Calculated properties

PBEsol run on Al in Fm-3m, F randomly substituted for Al, 12.0 per 100 lattice sites (remark: the lattice partly rebuilt itself on relaxing) finished: atomic RMSD from ideal lattice sites = 0.58 Å, largest principal strain against the equal-volume perfect lattice in any cell, good to 2 points = 1.0 %
harmonic transition-state theory on optB88-vdW//rev-vdW-DF2 run on adsorbed Mo(C6H6) reacting with adsorbed O to give adsorbed Mo and adsorbed cyclo[CH(O)CHCHCHCHCH] on Mo(110) (remark: the same calculation in rev-vdW-DF2 missed its lab check on barriers; an adsorbate's ring lies on the surface, and has nearly left its metal; only an estimate, as no saddle converged) finished: log10 of the forward reaction rate per site in s⁻¹ at unit coverages and 200 °C = -8.3, log10 of the forward reaction rate per site in s⁻¹ at unit coverages and 300 °C = -4.7, log10 of the forward reaction rate per site in s⁻¹ at unit coverages and 400 °C = -2.1
r²SCAN + transition-state theory with a kT/h prefactor run on Ge3≡Ge• dangling bond near the SiO2/Ge(001) interface, 1.1 Å into the Ge from interface 2, total charge 0, reaction: Ge• + HF → Ge-F + H (remark: one path at one site in one model; a route with other bond changes is lower; not checked against measurements) finished: log₁₀ of the forward reaction rate (s⁻¹) including zero-point energy at 125 °C = -11.2, log₁₀ of the forward reaction rate (s⁻¹) including zero-point energy at 400 °C = -1.1, decadic logarithm of the ZPVE-corrected rate constant of the reverse reaction in s⁻¹ at 125 °C = 8.5, decadic logarithm of the ZPVE-corrected rate constant of the reverse reaction in s⁻¹ at 400 °C = 10.6
r²SCAN+rVV10 run on antipolar o-ZrO2 (Pbca) with 6.25% Ca cation substitution compensated by 3.12% vacancies on the O sublattice, clamped to the polar phase's (001) plane at +2% biaxial strain, in its own lowest orientation, one quasi-random Zr30Ca2O62 cell finished: average volume per cation = 34.46 Å³, mean in-plane stress (tensile positive) = 4.2 GPa
HSE06 run on InGaZnO4 in P2/m, W_In–Mg_Zn, Ga and Zn ordered in rows, charge +2, spin 1/2, on the In site with 6 O at a mean 2.19 Å, about C1 symmetry, nucleus: Mg with 5 O at 1.95 to 2.18 Å, part of the defect, 3.6 Å from the atom with the most spin (remark: sensitive to the k-mesh; the isotropic part lacks core polarization) finished: isotropic part of the ²⁵Mg hyperfine tensor = -0.15 MHz, ²⁵Mg axial hyperfine parameter b (A∥ = a + 2b) = -0.09 MHz
r2SCAN run on Ga vacancy (V_Ga) near the heterojunction of pseudomorphic Al0.5Ga0.5N with GaN(0001), 1.6 Å into the GaN from interface 2, the N face, (000-1), of GaN against Al0.5Ga0.5N, at a site bonded to 4 N (remark: one site in one model; the defect moves or rebonds away from this site; not converged with the cell's size; the same calculation in HSE06 missed its lab check) finished: energy of the +3/0 transition level relative to the valence-band edge of GaN = 0.11 eV
PBEsol run on wz-ZnO with a cation-site Ca concentration of 50%, stress-free, one quasi-random Zn24Ca24O48 cell (remark: not checked against measurements) finished: kt² = 36.3 %
harmonic transition-state theory on RPBE//rev-vdW-DF2 run on reaction SiHOCH3* → SiOCH3* + H* on Si-terminated ZrSi2(021) (axes c < a < b) (remark: the barrier may be too low, as DFT didn't follow the whole path) finished: base-10 logarithm of the forward reaction rate constant in s⁻¹ at 200 °C = 13.0, base-10 logarithm of the forward reaction rate constant in s⁻¹ at 300 °C = 13.1, base-10 logarithm of the forward reaction rate constant in s⁻¹ at 400 °C = 13.1, log10(k_rev/s⁻¹) at 300 °C, per site at unit coverages = 3.8
dielectric-dependent range-separated hybrid r²SCAN run on adatom of Cl on free-standing monolayer ZrNCl (β) (remark: such values missed their lab check) finished: (0/−1) charge transition level above the VBM = 3.10 eV, (0/−1) charge transition level below the CBM = 0.78 eV, absolute (0/-1) transition level (vacuum level = 0) = -4.87 eV
r2SCAN run on amorphous gallium zinc oxide with an atomic Ga:Zn ratio of 1:5, Zn atom (bonded to 4 O at 1.91 to 2.17 Å), defect-free, quenched sample 7 (remark: such values missed their lab check; a learned potential made the glass) finished: QCC C_Q for Zn-67 = 28.3 MHz, electric-field-gradient (EFG) asymmetry η = 0.47
HSE06-D3(BJ)//r²SCAN+rVV10 run on Y2O3 (bixbyite), (111) surface, no adsorbates, ligand transfer O* + NbCl5 → O-NbCl4* + Cl*, which hands Cl to a top Y atom (originally bonded to 5 O), 1.94 nm² cell (remark: not checked against measurements; the ligand ends on another atom) finished: energy of reaction, separated reactants to product = -4.66 eV, product energy relative to the isolated reactants, at the most favourable site found = -5.26 eV
r²SCAN+rVV10 run on a CuInP2S6-type monolayer of CuSbP2Se6, in a form that is antipolar, with alternate rows of cells reversed, on the polar form's lattice (remark: not checked against measurements) finished: total energy referenced to the polar configuration = -50.7 meV per 10-atom cell
r²SCAN+rVV10 run on α-GeSe in Pnma, Au_Ge finished: r_min(Au–Se), charge state q = 0 = 2.43 Å, magnitude of the Au displacement from its lattice site for defect charge 0 = 0.90 Å, r_min(Au–Se), charge state q = -1 = 2.45 Å, magnitude of the Au displacement from its lattice site for defect charge -1 = 0.92 Å, r_min(Au–Ge), charge state q = -3 = 2.45 Å, magnitude of the Au displacement from its lattice site for defect charge -3 = 0.83 Å
r²SCAN+rVV10 run on bilayer of HfSSe (Se-Hf-S from the bottom) on ZrS2 in AbC CaB stacking, sites lettered from the bottom, anions in capitals, strained to a common lattice (remark: not checked against measurements) finished: ΔE relative to AbC AbC stacking = 76.83 meV per unit cell, interlayer separation measured between the facing planes of atoms = 3.649 Å, potential step (top vacuum minus bottom vacuum) = 92.6 mV
r²SCAN on r²SCAN+rVV10 geometries run on substitutional gadolinium at the Zr site in the 180° polarization domain wall lying on (100) in Pca2_1 ZrO2, with the tetragonal pattern kept and the polar layers in register, charge -1, defect at (0, 0, 0) of the non-polar parent's cell, one defect per 51 Å² of wall, wall moving with oxygen staying in its cation tetrahedron (remark: not checked against measurements; depends on the cell's width) finished: energy barrier for moving the defect-free domain wall over the same wall area = 0.182 eV
r2SCAN run on substitutional Cl at the O site in a-InGaZnO with In:Ga:Zn = 1:4:1, mean over sites, Fermi level at the conduction band minimum, against ½Cl2 and ½O2 (remark: a learned potential made the glass; not checked against measurements; some of its traps are shallow in r2SCAN, and may ionise in a larger cell) finished: E^f (q = -1) = 3.30 eV